Computed values

crystal & system & functional & E_HOMO − E_vac (atom side) [eV] & absolute LUMO level on the vacuum scale, atom side [eV] \\
\hline
one Hf atom on free-standing monolayer h-BN with a single B vacancy whose 3 rim atoms are replaced by O & where it lands, in a periodic sheet of 71 atoms & HSE06+rVV10 on r2SCAN+rVV10 geometries & -3.07 & -1.62 \\